Simulation summary

Crystal & Symmetry & Method & Result \\
\hline
Tm$_3$Cu$_4$Ge$_4$ & Immm, No. 71 & DFT-r2SCAN & bare conduction-electron plasma energy E$_p$ 3.27 eV; minimum unscreened ħω_p over polarizations 2.61 eV; energy of the lowest plasmon mode 16.16 eV; solar-weighted absorptance of an optically thick sample 51 %; luminous transmittance of a 10 nm thick film 27 %; spectral width of the indefinite-permittivity range 0.00 eV \\
Y2ZrP3 & I4/mmm & DFT-r2SCAN & bare conduction-electron plasma energy E$_p$ 4.39 eV; energy of the lowest plasmon mode 17.13 eV; solar-weighted absorptance of an optically thick sample 59 %; luminous transmittance of a 10 nm thick film 42 %; spectral width of the indefinite-permittivity range 0.00 eV; average interband contribution to Im(ε) in the 800–2500 nm range 5.0 \\
Ba$_2$PtCuZn$_6$ & R$\bar{3}$m, No. 166 & DFT-r2SCAN & bare conduction-electron plasma energy E$_p$ 3.00 eV; minimum unscreened ħω_p over polarizations 2.87 eV; energy of the lowest plasmon mode 10.74 eV; LSPR quality factor −ε′/ε″ (λ = 633 nm) 0.42; solar-weighted absorptance of an optically thick sample 39 %; luminous transmittance of a 10 nm thick film 35 % \\
Sc4CuAg3 & P4/mmm & DFT-r2SCAN & bare conduction-electron plasma energy E$_p$ 4.96 eV; minimum unscreened ħω_p over polarizations 4.86 eV; energy of the lowest plasmon mode 11.40 eV; LSPR quality factor −ε′/ε″ (λ = 633 nm) 0.36; solar-weighted absorptance of an optically thick sample 41 %; luminous transmittance of a 10 nm thick film 53 % \\